Calculations on the (010) surface of Ba3Zn2As4 [C2/m] (9.0 Å film) with PBE+D3(BJ) yield an ionization energy of 3.03 eV.
Calculations on the (110) surface plane of zinc-blende indium nitride (7.1 Å film) with DFT (PBE) yield an ionization energy of 5.26 eV.
With DFT (PBEsol), we obtain for the (001) surface of K2MnF4 [I4/mmm] (6.6 Å film) an ionization energy of 2.00 eV.
With revTPSS, we obtain for the (11-20) surface of Mg4CdS5 [R3m] (8.1 Å film) an ionization energy of 6.27 eV.